Relaxed structures from a DFT study of Zn on Ga's site next to interstitial Li in Ga2O3 (C2/m)

They can include metastable forms and reference structures, such as a clean host or a free molecule. Learned potentials proposed many of the starting structures, and made any amorphous part.

A periodic cell (Ga67LiO102Zn, charge +2, net moment 2 μB), relaxed in HSE06:
171
Lattice="-3.3664 -4.563 -11.2802 -1.3865 -12.168 5.6401 -10.8923 6.084 -5.6401" pbc="T T T"
Ga -13.493 -1.497 -15.242
Ga -13.612 1.525 -15.249
O -13.081 -4.556 -13.475
O -13.072 -1.507 -13.47
O -13.088 1.537 -13.494
Ga -10.194 -3.044 -12.941
Ga -10.215 -0.007 -12.949
O -9.214 -1.517 -12.657
O -9.214 -4.568 -12.633
Ga -13.458 -6.068 -12.341
Ga -13.418 -3.033 -12.316
Ga -13.43 0.013 -12.324
O -11.585 -6.081 -11.651
O -5.419 -4.57 -11.642
O -11.537 -3.043 -11.639
O -11.546 0.009 -11.649
O -13.656 -7.614 -10.912
O -7.426 -6.111 -10.902
O -13.602 -4.564 -10.916
O -7.468 -3.043 -10.919
O -13.595 -1.518 -10.915
Ga -11.819 -10.678 -10.299
Ga -11.822 -7.576 -10.296
Ga -5.558 -6.08 -10.239
Ga -11.709 -4.554 -10.233
Ga -5.604 -3.041 -10.228
Ga -11.705 -1.527 -10.244
Ga -11.724 1.513 -10.238
O -9.815 -7.543 -10.038
O -3.666 -6.106 -9.886
O -9.788 -4.555 -9.908
O -9.794 -1.515 -9.907
O -9.804 1.522 -9.932
Ga -8.757 -6.037 -9.622
Ga -8.807 -3.029 -9.613
Ga -8.814 0.006 -9.616
Zn -7.397 -9.117 -9.159
O -12.025 -12.165 -9.096
O -11.876 -9.127 -9.088
O -5.912 -7.681 -9.07
O -12.03 -6.094 -9.087
O -5.927 -4.583 -9.071
O -12.047 -3.042 -9.073
O -5.925 -1.515 -9.077
O -12.043 -0.008 -9.089
O -12.053 3.04 -9.088
Li -9.904 -9.131 -9.032
O -8.377 -12.133 -7.857
O -8.537 -9.123 -7.76
O -8.374 -6.12 -7.843
O -8.324 -3.063 -7.842
O -8.344 -0.004 -7.846
Ga -11.5 -0.033 -7.354
Ga -11.519 3.055 -7.351
Ga -5.477 -13.678 -7.304
Ga -5.417 -10.637 -7.278
Ga -5.412 -7.595 -7.269
Ga -11.609 -6.082 -7.301
Ga -5.473 -4.563 -7.295
Ga -11.577 -3.055 -7.302
Ga -5.459 -1.518 -7.302
Ga -11.672 -9.127 -7.239
O -10.625 -10.635 -7.074
O -10.627 -7.618 -7.066
O -4.468 -12.167 -7.026
O -4.434 -9.118 -7.003
O -4.453 -6.069 -7.018
O -10.599 -4.579 -7.009
O -4.482 -3.046 -7.013
O -10.556 -1.556 -7.014
O -10.577 1.516 -7.01
O -10.589 4.589 -7.025
Ga -8.693 -13.688 -6.699
Ga -8.691 -4.569 -6.681
Ga -2.584 -3.04 -6.682
Ga -8.653 -1.537 -6.688
Ga -8.659 1.513 -6.682
Ga -8.72 -10.657 -6.615
Ga -8.721 -7.593 -6.604
O -6.819 -13.669 -6.011
O -6.8 -10.627 -6.02
O -12.981 -9.126 -5.983
O -6.796 -7.615 -6.007
O -12.946 -6.09 -6.006
O -6.806 -4.586 -5.985
O -6.788 -1.532 -5.993
O -6.78 1.523 -6.006
O -8.861 -12.151 -5.281
O -8.856 -6.092 -5.258
O -2.72 -4.568 -5.286
O -8.84 -3.062 -5.257
O -2.726 -1.523 -5.277
O -8.814 -0.017 -5.279
O -8.827 3.05 -5.281
O -8.857 -9.116 -5.23
Ga -6.964 -12.163 -4.591
Ga -6.947 -9.121 -4.582
Ga -13.122 -7.593 -4.59
Ga -6.952 -6.082 -4.577
Ga -6.962 -3.052 -4.575
Ga -6.938 -0.011 -4.588
Ga -6.938 3.027 -4.605
O -5.086 -15.211 -4.269
O -5.058 -12.157 -4.279
O -5.037 -9.125 -4.267
O -11.2 -7.606 -4.292
O -5.048 -6.098 -4.26
O -11.199 -4.559 -4.269
O -5.057 -3.047 -4.253
O -11.174 -1.505 -4.252
O -5.038 -0.008 -4.265
O -11.077 1.522 -4.263
Ga -4.109 -13.688 -3.972
Ga -4.053 -10.647 -3.983
Ga -10.217 -9.125 -3.966
Ga -4.044 -7.609 -3.979
Ga -10.223 -6.084 -3.977
Ga -4.069 -4.571 -4.005
Ga -10.202 -3.045 -3.981
Ga -4.061 -1.533 -3.976
Ga -10.124 -0.021 -3.969
O -7.292 -10.642 -3.436
O -7.27 -7.592 -3.416
O -7.244 -4.57 -3.38
O -7.278 -1.535 -3.412
O -7.287 1.517 -3.436
O -3.592 -13.701 -2.212
O -3.587 -10.652 -2.211
O -9.749 -9.132 -2.204
O -3.626 -7.585 -2.192
O -9.75 -6.078 -2.208
O -3.645 -4.566 -2.23
O -9.752 -3.037 -2.204
O -3.635 -1.547 -2.189
O -3.594 1.52 -2.209
Ga -6.822 -10.648 -1.665
Ga -6.837 -7.617 -1.644
Ga -6.855 -4.566 -1.594
Ga -6.85 -1.512 -1.638
O -5.844 -12.173 -1.378
O -5.838 -9.124 -1.359
O -12.019 -4.552 -1.377
Ga -3.937 -12.171 -1.052
Ga -3.919 -9.132 -1.06
Ga -10.081 -7.612 -1.068
O -5.894 -6.089 -1.147
Ga -10.122 -4.558 -1.076
O -5.9 -3.039 -1.147
Ga -3.932 0 -1.054
Ga -3.905 -6.069 -1.037
Ga -3.914 -3.064 -1.035
O -2.033 -9.123 -0.37
O -8.212 -7.605 -0.384
O -1.94 -6.126 -0.402
O -8.243 -4.563 -0.358
O -1.951 -3.008 -0.396
O -3.91 -4.566 0.252
O -4.091 -10.64 0.356
O -4.048 -7.58 0.37
O -10.288 -6.074 0.369
Ga -1.935 -4.568 0.77
Ga -2.217 -10.642 1.045
Ga -2.175 -7.612 1.031
O -6.446 -6.147 1.232
O -6.411 -9.135 1.361
Ga -5.382 -7.65 1.643
Ga -5.432 -10.662 1.653
O -2.566 -12.163 2.204
O -2.555 -9.103 2.198
O -2.54 -6.002 2.199
Ga -2.104 -12.16 3.977

A periodic cell (Ga67LiO102Zn, charge +1, net moment 1 μB), relaxed in HSE06:
171
Lattice="-3.3664 -4.563 -11.2802 -1.3865 -12.168 5.6401 -10.8923 6.084 -5.6401" pbc="T T T"
Ga -13.562 1.509 -15.262
O -13.107 -4.57 -13.482
O -13.099 -1.533 -13.481
O -13.099 1.516 -13.488
Ga -10.203 -3.043 -12.927
Ga -10.208 -0.009 -12.936
O -9.216 -4.564 -12.628
O -9.214 -1.524 -12.645
Ga -13.448 -6.082 -12.327
Ga -13.443 -3.048 -12.321
Ga -13.424 -0.01 -12.327
O -11.553 -6.081 -11.633
O -5.406 -4.561 -11.649
O -11.549 -3.049 -11.639
O -11.549 -0.01 -11.636
O -13.598 -7.595 -10.919
O -7.456 -6.085 -10.914
O -13.613 -4.562 -10.893
O -7.464 -3.051 -10.907
O -13.602 -1.541 -10.894
Ga -11.724 -10.636 -10.233
Ga -11.703 -7.598 -10.235
Ga -5.567 -6.093 -10.236
Ga -11.695 -4.551 -10.24
Ga -5.572 -3.054 -10.237
Ga -11.688 -1.522 -10.218
Ga -11.712 1.518 -10.225
O -9.793 -7.599 -9.905
O -3.658 -6.094 -9.91
O -9.791 -4.568 -9.865
O -9.775 -1.508 -9.9
O -9.8 1.523 -9.905
Ga -8.804 -9.121 -9.626
Ga -8.795 -6.086 -9.62
Ga -8.807 -3.038 -9.612
Ga -8.794 0.013 -9.605
O -12.055 -12.157 -9.071
O -12.06 -9.113 -9.077
O -5.914 -7.613 -9.079
O -12.024 -6.061 -9.054
O -5.901 -4.574 -9.071
O -11.944 -3.05 -9.055
O -5.922 -1.54 -9.076
O -12.05 -0.001 -9.066
O -12.054 3.053 -9.079
O -8.346 -12.174 -7.837
O -8.349 -9.13 -7.849
O -8.368 -6.079 -7.834
O -8.397 -3.059 -7.822
O -8.267 0.048 -7.85
Ga -5.457 -13.681 -7.308
Ga -5.462 -10.651 -7.321
Ga -11.589 -9.149 -7.304
Ga -5.446 -7.616 -7.308
Ga -11.633 -6.15 -7.285
Ga -5.4 -4.573 -7.308
Ga -5.443 -1.529 -7.307
Ga -11.565 0.026 -7.295
Ga -11.595 3.063 -7.302
Zn -11.343 -2.988 -7.166
O -4.468 -12.165 -7.008
O -10.6 -10.661 -7.011
O -4.462 -9.138 -7.022
O -10.602 -7.629 -7.005
O -4.442 -6.105 -7.006
O -4.44 -3.039 -7.015
O -10.593 1.559 -7.016
O -10.61 4.585 -7.023
O -10.476 -1.372 -6.948
Ga -8.693 -13.693 -6.674
Ga -8.687 -10.651 -6.687
Ga -8.678 -7.617 -6.688
O -10.56 -4.688 -6.736
Ga -2.533 -3.042 -6.691
Ga -8.627 -1.473 -6.69
Ga -8.688 1.543 -6.678
Ga -8.56 -4.573 -6.647
O -6.801 -13.699 -6.011
O -6.801 -10.653 -6.017
O -12.936 -9.119 -6.008
O -6.788 -7.611 -6.012
O -12.982 -6.065 -6.028
O -6.737 -4.567 -5.999
O -6.778 -1.522 -6.002
O -6.806 1.539 -5.986
O -8.852 -12.172 -5.279
O -8.858 -9.127 -5.28
O -8.797 -6.106 -5.263
O -2.7 -4.564 -5.279
O -8.796 -3.052 -5.267
O -2.712 -1.506 -5.281
O -8.857 3.057 -5.272
O -8.819 0.032 -5.248
Ga -6.981 -12.186 -4.603
Ga -6.98 -9.131 -4.61
Ga -13.108 -7.601 -4.594
Ga -6.942 -6.089 -4.578
Ga -6.93 -3.03 -4.57
Ga -6.967 0.014 -4.57
Ga -6.975 3.054 -4.587
O -11.11 -4.564 -4.507
O -5.042 -15.223 -4.284
O -5.072 -12.207 -4.279
O -5.074 -9.129 -4.302
O -11.184 -7.597 -4.291
O -5.044 -6.062 -4.272
O -5.027 -3.035 -4.266
O -11.17 -1.535 -4.278
O -5.06 -0.007 -4.262
O -11.189 1.51 -4.278
Ga -4.055 -13.709 -3.991
Ga -4.135 -10.676 -4.026
Ga -10.203 -9.125 -3.979
Ga -4.112 -7.596 -4.021
Ga -10.156 -6.111 -4.002
Ga -4.037 -4.552 -3.984
Ga -10.14 -3.019 -3.997
Ga -4.048 -1.513 -3.977
Ga -10.192 -0.003 -3.984
Ga -10.201 3.03 -3.975
O -7.299 -10.655 -3.456
O -7.296 -7.607 -3.441
O -7.281 -4.56 -3.43
O -7.295 -1.519 -3.42
O -7.285 1.535 -3.419
Li -2.52 -9.153 -2.475
O -3.596 -13.679 -2.216
O -3.659 -10.595 -2.228
O -9.731 -9.102 -2.207
O -3.643 -7.676 -2.224
O -9.756 -6.063 -2.227
O -3.595 -4.572 -2.208
O -9.752 -3.051 -2.218
O -3.587 -1.517 -2.203
O -3.601 1.518 -2.194
Ga -6.898 -10.664 -1.675
Ga -6.883 -7.587 -1.663
Ga -6.826 -4.561 -1.654
Ga -6.834 -1.521 -1.647
O -5.865 -12.16 -1.386
O -5.937 -9.128 -1.363
O -5.847 -6.094 -1.38
O -11.979 -4.55 -1.412
O -5.842 -3.04 -1.365
Ga -3.968 -12.167 -1.071
Ga -3.934 -6.091 -1.064
Ga -10.091 -7.591 -1.046
Ga -10.074 -4.557 -1.042
Ga -3.928 -3.045 -1.048
Ga -3.934 -0.005 -1.034
Ga -4.127 -9.119 -0.865
O -2.124 -9.133 -0.395
O -8.208 -7.577 -0.361
O -2.057 -6.108 -0.388
O -8.183 -4.554 -0.369
O -2.045 -3.046 -0.366
O -4.165 -10.653 0.376
O -4.144 -7.596 0.377
O -10.246 -6.069 0.353
O -4.096 -4.57 0.356
Ga -2.248 -10.621 0.983
Ga -2.191 -7.622 1.005
Ga -2.211 -4.573 1.042
O -6.444 -9.111 1.374
O -6.446 -6.065 1.373
Ga -5.498 -10.647 1.697
Ga -5.479 -7.584 1.691
O -2.496 -12.13 2.173
O -2.504 -9.138 2.183
O -2.539 -6.107 2.18
Ga -2.091 -12.148 3.967

A periodic cell (Ga67LiO102Zn), relaxed in HSE06:
171
Lattice="-3.3664 -4.563 -11.2802 -1.3865 -12.168 5.6401 -10.8923 6.084 -5.6401" pbc="T T T"
Ga -13.553 1.527 -15.249
O -13.065 -4.58 -13.5
O -13.111 -1.517 -13.48
O -13.063 1.546 -13.482
Ga -10.188 -0.006 -12.951
Ga -10.185 -3.051 -12.947
O -9.209 -4.577 -12.653
O -9.207 -1.528 -12.652
Ga -13.433 -6.094 -12.343
Ga -13.38 -3.063 -12.334
Ga -13.376 0.026 -12.317
O -11.554 -6.091 -11.661
O -11.535 -3.038 -11.653
O -5.41 -4.57 -11.637
O -11.528 -0.002 -11.642
O -13.613 -7.612 -10.93
O -7.466 -6.1 -10.89
O -13.597 -4.566 -10.927
O -7.459 -3.051 -10.911
O -13.591 -1.516 -10.918
Ga -11.739 -10.672 -10.259
Ga -11.739 -7.612 -10.247
Ga -5.558 -6.077 -10.222
Ga -11.735 -4.554 -10.243
Ga -5.566 -3.037 -10.233
Ga -11.709 -1.513 -10.226
Ga -11.716 1.533 -10.213
O -9.833 -7.609 -9.943
O -3.648 -6.081 -9.895
O -9.832 -4.529 -9.946
O -9.798 -1.516 -9.912
O -9.809 1.512 -9.9
Ga -8.89 -9.162 -9.66
Ga -8.887 -6.056 -9.661
Ga -8.81 -3.035 -9.624
Ga -8.802 0 -9.627
O -12.062 -12.188 -9.08
O -12.091 -9.154 -9.118
O -12.093 -6.069 -9.112
O -5.888 -4.562 -9.072
O -12.064 -3.032 -9.078
O -5.904 -1.517 -9.078
O -12.057 0.003 -9.069
O -12.043 3.054 -9.056
O -5.829 -7.603 -8.977
Li -7.377 -7.607 -8.054
O -8.36 -9.143 -7.91
O -8.362 -6.07 -7.91
O -8.362 -3.05 -7.851
O -8.362 -12.163 -7.847
O -8.352 -0.006 -7.848
Ga -5.441 -10.661 -7.301
Ga -11.677 -9.155 -7.334
Ga -11.676 -6.061 -7.33
Ga -5.441 -4.545 -7.3
Ga -11.596 -3.042 -7.303
Ga -5.451 -1.51 -7.303
Ga -11.595 -0.002 -7.296
Ga -11.599 3.038 -7.279
Ga -5.211 -7.601 -7.177
O -10.79 -7.608 -7.073
O -4.453 -12.179 -7.02
O -10.619 -10.635 -7.03
O -4.382 -9.188 -6.996
O -4.379 -6.015 -6.991
O -10.625 -4.575 -7.032
O -4.456 -3.026 -7.013
O -10.607 -1.522 -7.014
O -10.61 1.518 -7
O -10.611 4.557 -7.001
Ga -8.681 -13.682 -6.683
Ga -8.691 -10.617 -6.71
Ga -8.696 -4.594 -6.713
Ga -2.555 -3.03 -6.667
Ga -8.69 -1.532 -6.69
Ga -8.69 1.509 -6.683
Zn -8.976 -7.606 -6.466
O -6.792 -13.691 -6.005
O -6.788 -10.644 -6.022
O -12.961 -9.137 -5.979
O -6.702 -7.604 -6.049
O -12.971 -6.058 -5.987
O -6.79 -4.566 -6.025
O -6.795 -1.524 -6.011
O -6.793 1.516 -6.008
O -8.846 -12.177 -5.282
O -2.7 -4.556 -5.257
O -8.849 -3.035 -5.29
O -2.715 -1.516 -5.265
O -8.847 -0.001 -5.283
O -8.849 3.032 -5.276
O -8.846 -9.214 -5.232
O -8.85 -5.995 -5.236
Ga -6.957 -12.159 -4.598
Ga -6.945 -9.116 -4.633
Ga -13.092 -7.601 -4.592
Ga -6.947 -6.093 -4.636
Ga -6.959 -3.05 -4.606
Ga -6.955 -0.008 -4.601
Ga -6.958 3.03 -4.602
O -5.038 -15.208 -4.264
O -5.037 -12.166 -4.277
O -5.026 -9.12 -4.274
O -11.162 -7.604 -4.286
O -5.029 -6.087 -4.269
O -11.201 -4.55 -4.268
O -5.039 -3.045 -4.272
O -11.183 -1.518 -4.274
O -5.042 -0.008 -4.261
O -11.175 1.522 -4.259
Ga -4.052 -13.685 -3.975
Ga -4.049 -10.645 -3.984
Ga -10.202 -9.144 -3.963
Ga -4.035 -7.603 -3.969
Ga -10.206 -6.061 -3.967
Ga -4.053 -4.565 -3.969
Ga -10.192 -3.04 -3.996
Ga -4.055 -1.528 -3.966
Ga -10.187 -0.003 -3.985
Ga -10.182 3.044 -3.979
O -7.296 -7.603 -3.465
O -7.272 -4.566 -3.453
O -7.267 -10.642 -3.445
O -7.292 -1.528 -3.447
O -7.292 1.511 -3.438
O -3.59 -13.679 -2.198
O -3.6 -10.642 -2.204
O -9.747 -9.136 -2.194
O -3.59 -7.599 -2.195
O -9.749 -6.091 -2.2
O -3.594 -4.556 -2.189
O -9.737 -3.052 -2.22
O -3.592 -1.528 -2.189
O -3.596 1.519 -2.199
Ga -6.835 -10.636 -1.668
Ga -6.844 -7.597 -1.684
Ga -6.844 -4.563 -1.677
Ga -6.845 -1.527 -1.673
O -5.852 -12.159 -1.366
O -5.852 -9.112 -1.374
O -5.85 -6.081 -1.377
O -11.993 -4.569 -1.37
O -5.852 -3.044 -1.374
Ga -10.078 -4.567 -1.055
Ga -3.95 -12.159 -1.035
Ga -3.939 -9.121 -1.045
Ga -10.083 -7.614 -1.046
Ga -3.938 -6.08 -1.04
Ga -3.947 -3.042 -1.025
Ga -3.93 -0.002 -1.04
O -2.049 -9.117 -0.364
O -8.191 -7.617 -0.382
O -2.047 -6.075 -0.357
O -8.193 -4.573 -0.386
O -2.043 -3.043 -0.32
O -4.111 -10.632 0.369
O -4.098 -7.594 0.368
O -10.25 -6.101 0.354
O -4.103 -4.548 0.389
Ga -2.219 -10.641 1.049
Ga -2.205 -7.605 1.045
Ga -2.193 -4.568 1.057
O -6.468 -6.125 1.335
O -6.435 -9.135 1.372
Ga -5.448 -10.653 1.668
Ga -5.446 -7.617 1.658
O -2.54 -12.169 2.21
O -2.554 -9.12 2.207
O -2.525 -6.08 2.207
Ga -2.087 -12.173 3.984
Ga -2.082 -9.131 3.978

A periodic cell (Ga67LiO102Zn, charge +2, net moment 2 μB), relaxed in DD-r2SCAN (26.5% exact exchange):
171
Lattice="-3.3153 -4.5262 -11.2031 -1.3831 -12.0698 5.6015 -10.7797 6.0349 -5.6015" pbc="T T T"
Ga -13.337 -1.484 -15.138
Ga -13.457 1.513 -15.145
O -12.925 -4.519 -13.382
O -12.917 -1.493 -13.379
O -12.933 1.527 -13.403
Ga -10.083 -3.018 -12.855
Ga -10.102 -0.004 -12.862
O -9.106 -4.53 -12.554
O -9.106 -1.501 -12.574
Ga -13.308 -6.018 -12.256
Ga -13.271 -3.008 -12.233
Ga -13.284 0.014 -12.241
O -11.444 -6.043 -11.564
O -5.349 -4.531 -11.559
O -11.406 -3.019 -11.556
O -11.416 0.013 -11.567
O -13.516 -7.554 -10.845
O -7.347 -6.062 -10.836
O -13.456 -4.53 -10.847
O -7.387 -3.017 -10.85
O -13.452 -1.505 -10.847
Ga -11.701 -10.583 -10.227
Ga -11.704 -7.519 -10.224
Ga -5.491 -6.035 -10.176
Ga -11.581 -4.52 -10.167
Ga -5.539 -3.017 -10.16
Ga -11.581 -1.515 -10.176
Ga -11.605 1.502 -10.163
O -9.703 -7.49 -9.886
O -9.701 1.514 -9.867
O -3.618 -6.057 -9.817
O -9.679 -4.518 -9.837
O -9.691 -1.499 -9.839
Ga -8.634 -5.971 -9.544
Ga -8.707 -2.999 -9.548
Ga -8.715 0.011 -9.548
Zn -7.346 -9.043 -9.119
O -11.903 -12.06 -9.035
O -11.788 -9.052 -9.022
O -5.856 -7.619 -9.013
O -11.908 -6.048 -9.026
O -5.873 -4.549 -9.013
O -11.925 -3.02 -9.013
O -5.866 -1.503 -9.016
O -11.924 -0.008 -9.028
O -11.936 3.019 -9.023
Li -9.827 -9.055 -8.858
O -8.272 -12.036 -7.791
O -8.271 -6.067 -7.78
O -8.23 -3.035 -7.79
O -8.248 0 -7.793
O -8.411 -9.048 -7.681
Ga -5.422 -13.565 -7.256
Ga -11.493 -6.035 -7.252
Ga -11.464 -3.03 -7.254
Ga -5.406 -1.503 -7.254
Ga -11.393 -0.029 -7.301
Ga -11.411 3.033 -7.297
Ga -5.364 -10.55 -7.232
Ga -11.583 -9.052 -7.186
Ga -5.359 -7.533 -7.224
Ga -5.421 -4.527 -7.249
O -4.413 -12.067 -6.984
O -10.512 -10.536 -7.049
O -4.381 -9.044 -6.963
O -10.514 -7.567 -7.041
O -4.4 -6.019 -6.98
O -10.488 -4.544 -6.964
O -4.432 -3.021 -6.973
O -10.449 -1.541 -6.97
O -10.469 1.506 -6.968
O -10.478 4.554 -6.981
Ga -8.601 -13.579 -6.647
Ga -8.625 -10.57 -6.559
Ga -8.599 -4.528 -6.631
Ga -2.557 -3.015 -6.634
Ga -8.564 -1.521 -6.643
Ga -8.569 1.504 -6.634
Ga -8.626 -7.53 -6.549
O -6.743 -13.56 -5.964
O -6.721 -10.544 -5.969
O -6.718 -7.549 -5.96
O -12.811 -6.042 -5.962
O -6.716 -1.516 -5.951
O -6.704 1.516 -5.962
O -12.859 -9.05 -5.929
O -6.733 -4.546 -5.943
O -2.693 -4.532 -5.258
O -8.776 -12.051 -5.246
O -8.771 -9.043 -5.192
O -8.773 -6.042 -5.226
O -8.757 -3.033 -5.229
O -2.699 -1.507 -5.246
O -8.73 -0.01 -5.249
O -8.738 3.032 -5.25
Ga -6.893 -12.064 -4.559
Ga -12.999 -7.528 -4.555
Ga -6.872 -0.006 -4.56
Ga -6.864 3.009 -4.575
Ga -6.877 -9.047 -4.548
Ga -6.883 -6.032 -4.545
Ga -6.895 -3.025 -4.545
O -11.092 -7.541 -4.265
O -5.037 -15.088 -4.237
O -5.005 -12.059 -4.247
O -4.984 -9.052 -4.237
O -4.996 -6.049 -4.233
O -11.091 -4.518 -4.235
O -5.007 -3.021 -4.227
O -11.065 -1.49 -4.219
O -4.99 -0.006 -4.235
O -10.971 1.512 -4.232
Ga -4.003 -10.561 -3.956
Ga -3.995 -7.547 -3.953
Ga -4.024 -4.533 -3.98
Ga -10.096 -3.017 -3.953
Ga -4.062 -13.579 -3.944
Ga -10.114 -9.047 -3.935
Ga -10.118 -6.031 -3.947
Ga -4.016 -1.519 -3.949
Ga -10.019 -0.018 -3.941
O -7.226 -10.556 -3.411
O -7.211 -7.532 -3.395
O -7.195 -4.531 -3.368
O -7.222 -1.516 -3.395
O -7.222 1.511 -3.415
O -3.547 -13.592 -2.198
O -3.541 -10.567 -2.197
O -9.647 -9.054 -2.187
O -3.57 -7.528 -2.183
O -9.647 -6.027 -2.191
O -3.575 -4.527 -2.227
O -9.647 -3.011 -2.188
O -3.581 -1.527 -2.18
O -3.551 1.511 -2.195
Ga -6.76 -10.559 -1.653
Ga -6.768 -7.545 -1.638
Ga -6.781 -4.527 -1.598
Ga -6.783 -1.506 -1.635
O -5.787 -12.074 -1.373
O -5.779 -9.047 -1.354
O -11.904 -4.512 -1.373
O -5.823 -6.035 -1.188
O -5.831 -3.014 -1.19
Ga -3.88 -9.057 -1.057
Ga -9.983 -7.547 -1.057
Ga -10.024 -4.519 -1.068
Ga -3.895 0.001 -1.051
Ga -3.898 -12.072 -1.045
Ga -3.878 -6.017 -1.047
Ga -3.887 -3.039 -1.044
O -2.013 -9.049 -0.364
O -8.122 -7.531 -0.372
O -1.927 -6.073 -0.395
O -1.939 -2.982 -0.389
O -8.148 -4.525 -0.343
O -3.895 -4.528 0.237
O -4.058 -10.553 0.349
O -4.018 -7.516 0.36
O -10.2 -6.021 0.36
Ga -1.933 -4.528 0.774
Ga -2.202 -10.551 1.037
Ga -2.158 -7.543 1.019
O -6.384 -6.087 1.31
O -6.353 -9.057 1.357
Ga -5.381 -10.578 1.642
Ga -5.308 -7.603 1.646
O -2.556 -12.059 2.189
O -2.551 -9.023 2.181
O -2.535 -5.95 2.18
Ga -2.098 -12.059 3.949

A periodic cell (Ga67LiO102Zn, charge +1, net moment 1 μB), relaxed in DD-r2SCAN (26.5% exact exchange):
171
Lattice="-3.3153 -4.5262 -11.2031 -1.3831 -12.0698 5.6015 -10.7797 6.0349 -5.6015" pbc="T T T"
Ga -13.4 1.495 -15.156
O -12.954 -4.534 -13.39
O -12.942 -1.522 -13.387
O -12.942 1.503 -13.394
Ga -10.088 -3.022 -12.839
Ga -10.092 -0.016 -12.847
O -9.101 -1.516 -12.559
O -9.105 -4.53 -12.54
Ga -13.298 -6.036 -12.246
Ga -13.294 -3.025 -12.236
Ga -13.271 -0.011 -12.24
O -11.421 -6.032 -11.554
O -5.332 -4.527 -11.56
O -11.416 -3.027 -11.555
O -11.415 -0.012 -11.551
O -13.455 -7.537 -10.85
O -7.369 -6.038 -10.842
O -13.47 -4.524 -10.822
O -7.378 -3.029 -10.833
O -13.455 -1.529 -10.82
Ga -11.597 -10.554 -10.163
Ga -11.577 -7.545 -10.178
Ga -5.497 -6.044 -10.164
Ga -11.57 -4.515 -10.176
Ga -5.502 -3.03 -10.164
Ga -11.584 1.505 -10.154
Ga -11.561 -1.51 -10.147
O -9.687 -7.539 -9.833
O -3.606 -6.047 -9.835
O -9.687 -4.535 -9.781
O -9.666 -1.495 -9.829
O -9.691 1.513 -9.832
Ga -8.699 -9.048 -9.558
Ga -8.688 -6.04 -9.553
Ga -8.704 -3.014 -9.545
Ga -8.689 0.015 -9.535
O -11.932 -12.062 -9.007
O -11.937 -9.043 -9.014
O -5.851 -7.551 -9.015
O -11.918 -6.021 -9.01
O -5.836 -4.538 -9.003
O -11.818 -3.026 -8.993
O -5.86 -1.529 -9.01
O -11.929 -0.002 -9.002
O -11.933 3.026 -9.014
O -8.244 -12.077 -7.781
O -8.251 -9.056 -7.793
O -8.258 -6.032 -7.782
O -8.289 -3.034 -7.77
O -8.165 0.047 -7.793
Ga -5.4 -13.57 -7.256
Ga -5.402 -10.564 -7.27
Ga -11.471 -9.089 -7.255
Ga -5.389 -7.554 -7.256
Ga -11.554 -6.14 -7.259
Ga -5.327 -4.536 -7.258
Ga -5.384 -1.518 -7.255
Ga -11.45 0.03 -7.244
Ga -11.478 3.039 -7.25
Zn -11.247 -2.944 -7.109
O -4.413 -12.066 -6.961
O -10.484 -10.582 -6.963
O -4.407 -9.063 -6.973
O -10.493 -7.573 -6.964
O -4.382 -6.059 -6.958
O -4.378 -3.011 -6.968
O -10.477 1.548 -6.969
O -10.495 4.547 -6.975
O -10.361 -1.355 -6.907
O -10.438 -4.662 -6.814
Ga -8.597 -13.585 -6.625
Ga -8.59 -10.567 -6.639
Ga -8.587 -7.553 -6.639
Ga -8.437 -4.535 -6.605
Ga -2.491 -3.017 -6.644
Ga -8.531 -1.463 -6.64
Ga -8.592 1.53 -6.629
O -6.724 -13.59 -5.962
O -6.723 -10.566 -5.97
O -12.798 -9.048 -5.962
O -6.714 -7.545 -5.964
O -12.842 -6.016 -5.981
O -6.646 -4.529 -5.951
O -6.701 -1.513 -5.954
O -6.726 1.525 -5.938
O -8.761 -12.073 -5.244
O -8.769 -9.05 -5.246
O -8.72 -6.041 -5.239
O -2.667 -4.528 -5.246
O -8.716 -3.038 -5.242
O -2.677 -1.495 -5.246
O -8.728 0.029 -5.215
O -8.765 3.031 -5.238
Ga -6.909 -12.09 -4.569
Ga -6.909 -9.058 -4.577
Ga -12.977 -7.541 -4.555
Ga -6.899 3.027 -4.556
Ga -6.875 -6.04 -4.545
O -11.016 -4.523 -4.455
Ga -6.86 -3.005 -4.537
Ga -6.891 0.014 -4.538
O -5.02 -9.056 -4.268
O -11.074 -7.533 -4.258
O -4.988 -15.102 -4.243
O -5.02 -12.113 -4.245
O -4.994 -6.011 -4.238
O -4.974 -3.01 -4.231
O -11.062 -1.525 -4.249
O -5.002 -0.007 -4.227
O -11.077 1.496 -4.245
Ga -4.001 -13.6 -3.959
Ga -4.088 -10.593 -3.999
Ga -4.064 -7.532 -3.994
Ga -10.07 -6.04 -3.973
Ga -3.987 -4.515 -3.955
Ga -10.052 -3.013 -3.968
Ga -10.084 -0.008 -3.957
Ga -10.095 -9.045 -3.948
Ga -3.996 -1.502 -3.947
Ga -10.091 3.002 -3.946
O -7.231 -10.569 -3.431
O -7.232 -7.546 -3.417
O -7.217 -4.524 -3.407
O -7.228 -1.507 -3.398
O -7.218 1.522 -3.394
Li -2.501 -9.082 -2.47
O -3.541 -13.564 -2.197
O -3.618 -10.514 -2.213
O -9.625 -9.03 -2.19
O -3.602 -7.614 -2.209
O -9.65 -6.016 -2.211
O -3.549 -4.537 -2.192
O -9.646 -3.025 -2.203
O -3.54 -1.507 -2.186
O -3.553 1.503 -2.175
Ga -6.834 -10.578 -1.662
Ga -6.819 -7.528 -1.651
Ga -6.765 -4.526 -1.644
Ga -6.771 -1.51 -1.638
O -5.807 -12.063 -1.376
O -5.874 -9.056 -1.355
O -5.789 -6.045 -1.373
O -11.866 -4.513 -1.397
O -5.783 -3.017 -1.358
Ga -3.93 -12.066 -1.052
Ga -3.894 -6.043 -1.055
Ga -9.99 -7.53 -1.039
Ga -9.978 -4.522 -1.039
Ga -3.888 -3.023 -1.039
Ga -3.893 -0.006 -1.024
Ga -4.077 -9.049 -0.858
O -2.099 -9.059 -0.391
O -8.124 -7.519 -0.352
O -2.035 -6.058 -0.38
O -8.102 -4.519 -0.363
O -2.022 -3.023 -0.357
O -10.15 -6.022 0.349
O -4.117 -10.57 0.372
O -4.105 -7.534 0.372
O -4.061 -4.533 0.352
Ga -2.201 -10.535 0.994
Ga -2.177 -7.558 1.005
Ga -2.193 -4.535 1.035
O -6.383 -9.041 1.37
O -6.389 -6.019 1.368
Ga -5.433 -10.562 1.686
Ga -5.422 -7.524 1.681
O -2.495 -12.038 2.165
O -2.506 -9.059 2.174
O -2.529 -6.054 2.169
Ga -2.084 -12.051 3.942
